## CH$_{3}$CH$_{2}$C* on Al/Cu-terminated η2-CuAl(001), Miller indices in the b < c < a setting
optB88-vdW//rev-vdW-DF2 results
remark: the same calculation in rev-vdW-DF2 missed its lab check
formation energy w.r.t. CH$_{4}$(g) + H$_{2}$(g): 2.57 eV

## SiH$_{2}$Cl$_{2}$* → SiHCl$_{2}$* + H* over Si-terminated CoSi$_{2}$(111) in the presence of 3.4 acetylacetonate (acac) per nm², 1.49 nm² cell, acac: acetylacetonate
optB88-vdW//rev-vdW-DF2 results
remark: the same calculation in rev-vdW-DF2 missed its lab check on clean surfaces' barriers; the surface itself rearranges; the layer rearranges into a lower form than its reference; an adsorbed state may be short-lived; the layer has a lower arrangement that the search missed; counts from the reactant's rearranged layer; the top may be too high, as its layer is in a higher form than the reactant's
reaction barrier measured from the adsorbed reactant: 0.64 eV

## reaction Ti(N(CH3)2)3(Cp)* → Ti(CH3NCH2)(N(CH3)2)2(Cp)* + H* on Si/Ti-terminated C54-TiSi2(131) (axes a < b < c)
harmonic transition-state theory on optB88-vdW//rev-vdW-DF2 results
remark: the same calculation in rev-vdW-DF2 missed its lab check on barriers; the barrier may be too low, as DFT didn't follow the whole path
log10 of the reactive sticking probability at 300 °C: 0.0

## a-GaZnO (Ga:Zn = 2:1), Ga atom (neighbours O at 1.85 and 1.92 Å; H at 1.69 Å; nearest metal Zn at 3.21 Å; 1.69 Å from the defect) with the most spin in its sphere at an O vacancy holding one H (charge 0; as H on metal; the missing O was bonded to 2 Ga and 1 Zn; nearest metals Zn at 1.7 Å, Ga at 2.1 Å, Ga at 2.5 Å, Ga at 3.0 Å and Ga at 3.2 Å)
HSE06 on r²SCAN geometries results
remark: not checked against measurements; a learned potential made the glass; it may ionize in a larger cell; this method's Ga and In couplings were 30 to 70% too small in two measured radicals; the isotropic part lacks core polarization; this form is never the stable one in HSE06
⁶⁹Ga isotropic HFC constant: 3073 MHz
⁶⁹Ga hyperfine tensor principal component with the smallest absolute value: 2998 MHz
principal value of A(⁶⁹Ga) with the second-largest magnitude: 3006 MHz
principal value of A(⁶⁹Ga) with the largest magnitude: 3216 MHz